DFT results

Mg6Ir2O9 in P-31m, no. 162 by r2SCAN => enthalpy of formation -2.19 eV per atom
TaCoGe in Pnma, no. 62 by r2SCAN => enthalpy of formation -0.36 eV per atom
Mg24Zn4CrV3O32 in I4/mmm by r2SCANh => enthalpy of formation -2.72 eV per atom
La3MnGaSe7 in P6_3, no. 173 by r2SCAN+rVV10 => enthalpy of formation -1.81 eV per atom
SrPd(SO3)2 in P-1, no. 2 by r2SCAN+rVV10 => enthalpy of formation -1.74 eV per atom
Li4Ba3Si2N6 in C2/m, no. 12 by r2SCAN+rVV10 => enthalpy of formation -1.03 eV per atom
CsPd12Ag3S2 in P-3, no. 147 by r2SCAN => enthalpy of formation -0.18 eV per atom
CsY4Ge5 in Cmcm by r2SCAN => enthalpy of formation -0.80 eV per atom
Cu2Ti5O11 in C2/m by r2SCAN+U => enthalpy of formation -2.78 eV per atom
CdNiPd3O8 in R-3m by r2SCAN+U => enthalpy of formation -0.79 eV per atom
HfNi4Cd in F-43m, no. 216 by r2SCAN => enthalpy of formation -0.34 eV per atom
BaNiO2 in Pnma, no. 62 by r2SCAN+rVV10 => enthalpy of formation -2.11 eV per atom